DFT results

formula; symmetry; theory; plasma frequency [eV]; rms Fermi velocity [×10⁵ m/s]; resistivity times mean free path [×10⁻¹⁶ Ω m²]; lowest plasma frequency [eV]; highest plasma frequency [eV]; resistivity times mean free path along best axis [×10⁻¹⁶ Ω m²]
monoclinic Ce₂Tc₂Ge₂C; No. 12; DFT (r2SCAN); 1.90; 1.98; 32.0; 1.29; 2.51; 21.2